First-principles data

orthorhombic Zr-Zn-Al compound Zr<sub>2</sub>Zn<sub>2</sub>Al in Fdd2, orthorhombic | r²SCAN | density ρ: 6.29 g/cm³ | decomposition energy (negative if stable): 50 meV/atom | cohesive energy E<sub>c</sub>: 3.98 eV per atom | electronic DOS g(E<sub>F</sub>): 0.73 per eV per atom
TbPdIn in P-62m | r²SCAN | density ρ: 9.67 g/cm³ | decomposition energy (negative if stable): -39 meV/atom | electronic DOS g(E<sub>F</sub>): 0.82 per eV per atom
cubic Y<sub>32</sub>N<sub>31</sub> (yttrium nitride) in Pm-3m, cubic, nonmagnetic calculation | r²SCAN | density ρ: 5.79 g/cm³ | cohesive energy E<sub>c</sub>: 6.38 eV per atom | electronic DOS g(E<sub>F</sub>): 0.069 per eV per atom
monoclinic PdSi<sub>15</sub>B<sub>8</sub>P<sub>8</sub> in C2, monoclinic | r²SCAN | density ρ: 2.93 g/cm³ | decomposition energy (negative if stable): 121 meV/atom | cohesive energy E<sub>c</sub>: 4.86 eV per atom | electronic DOS g(E<sub>F</sub>): 0.13 per eV per atom
rhombohedral Tl<sub>4</sub>Nb<sub>4</sub>O<sub>13</sub> (thallium niobium oxide) in R3m, rhombohedral | r2SCAN+rVV10 | density ρ: 7.79 g/cm³ | cohesive energy E<sub>c</sub>: 5.75 eV per atom | electronic DOS g(E<sub>F</sub>): 0.036 per eV per atom
NiAs-type MgTe in P63/mmc | r2SCAN+rVV10 | density ρ: 4.85 g/cm³ | decomposition energy (negative if stable): 23 meV/atom | cohesive energy E<sub>c</sub>: 3.17 eV per atom; vs lab value: MgTe (phase not stated): cohesive energy = 2.86 eV per atom (heats of formation); MgTe (wurtzite, P63mc): density = 3.86 g/cm³ (calculated density)
rhombohedral Sb<sub>8</sub>Te<sub>3</sub> in R-3m, rhombohedral | r2SCAN+D4 | density ρ: 6.44 g/cm³ | decomposition energy (negative if stable): 8 meV/atom | electronic DOS g(E<sub>F</sub>): 0.05 per eV per atom
Ni3Ir7 in C2/m | r²SCAN | density ρ: 18.96 g/cm³ | decomposition energy (negative if stable): 70 meV/atom | cohesive energy E<sub>c</sub>: 6.33 eV per atom | electronic DOS g(E<sub>F</sub>): 0.95 per eV per atom
rhombohedral Cs<sub>2</sub>HfW<sub>3</sub>O<sub>12</sub> (cesium hafnium tungsten oxide) in R-3m, rhombohedral | r²SCAN | density ρ: 6.97 g/cm³ | decomposition energy (negative if stable): 16 meV/atom | cohesive energy E<sub>c</sub>: 6.29 eV per atom
HP-LaPtSn | r²SCAN | density ρ: 10.48 g/cm³ | decomposition energy (negative if stable): -69 meV/atom | cohesive energy E<sub>c</sub>: 5.43 eV per atom | electronic DOS g(E<sub>F</sub>): 0.27 per eV per atom
orthorhombic BaGe (barium germanide) in Cmcm, orthorhombic | r²SCAN | density ρ: 5.27 g/cm³ | decomposition energy (negative if stable): -30 meV/atom | cohesive energy E<sub>c</sub>: 3.68 eV per atom | electronic DOS g(E<sub>F</sub>): 0.23 per eV per atom
orthorhombic ZnAlAsS in Pmn2<sub>1</sub>, orthorhombic | r²SCAN | density ρ: 3.91 g/cm³ | decomposition energy (negative if stable): 0 meV/atom | cohesive energy E<sub>c</sub>: 3.52 eV per atom
Nb15OsB16 in Cmm2 | r²SCAN | density ρ: 8.07 g/cm³ | decomposition energy (negative if stable): 32 meV/atom | cohesive energy E<sub>c</sub>: 7.16 eV per atom | electronic DOS g(E<sub>F</sub>): 0.32 per eV per atom
monoclinic Hf<sub>3</sub>FeSi<sub>3</sub> (hafnium iron silicide) in C2/m, monoclinic | r²SCAN | density ρ: 10.01 g/cm³ | decomposition energy (negative if stable): 8 meV/atom | cohesive energy E<sub>c</sub>: 6.17 eV per atom | electronic DOS g(E<sub>F</sub>): 0.41 per eV per atom
rhombohedral Pr<sub>4</sub>CuS<sub>3</sub> (praseodymium copper sulfide) in R-3m, rhombohedral | r²SCAN | density ρ: 5.98 g/cm³ | decomposition energy (negative if stable): 50 meV/atom | electronic DOS g(E<sub>F</sub>): 0.61 per eV per atom
monoclinic CaLaCrMoO<sub>6</sub> in Pc, monoclinic | r²SCAN | density ρ: 5.92 g/cm³ | decomposition energy (negative if stable): 45 meV/atom | cohesive energy E<sub>c</sub>: 6.09 eV per atom